Simulation summary

Calculations on interstitial H in amorphous In-W oxide (In:W = 5:1) (165-atom sample no. 5) with HSE06 (remark: a learned potential made the glass; the activation energy is too high, to judge by measurements on In-Ga-Zn oxides) yield a migration energy for long-range transport measured from the global-minimum site, charge state +1 of 1.09 eV.

With HISS, we obtain for interstitial H in amorphous In-Ga-Mg oxide (In:Ga:Mg = 1:1:1) (154-atom sample no. 1) (remark: a learned potential made the glass; the activation energy is too high, to judge by measurements on In-Ga-Zn oxides; corrected for the glass's own relaxation) a migration energy for long-range transport measured from the global-minimum site, charge state +1 of 1.77 eV.

With HSE06 (relaxed in HSE06), we obtain for H interstitial in an amorphous In-Hf mixed oxide (In:Hf = 5:1 by moles of metal) (number of atoms: 155, sample index: 2) (remark: a learned potential made the glass; the activation energy is too high, to judge by measurements on In-Ga-Zn oxides) a migration energy for long-range transport measured from the global-minimum site, charge state +1 of 1.26 eV.

With HISS, we obtain for O-site vacancy in amorphous quaternary In–Ga–Zn–O, In:Ga:Zn = 1:2:1 (number of atoms: 171, sample index: 3) (remark: a learned potential made the glass; not checked against measurements; corrected for the glass's own relaxation) a migration energy for long-range transport measured from the global-minimum site, charge state +2 of 1.45 eV.

With HSE06 (relaxed in HSE06), we obtain for H_i in a-InGaSnZnO (In:Ga:Sn:Zn = 2:1:1:2) (number of atoms: 145, sample index: 3) (remark: a learned potential made the glass; the activation energy is too high, to judge by measurements on In-Ga-Zn oxides) a migration energy for long-range transport measured from the global-minimum site, charge state +1 of 1.09 eV.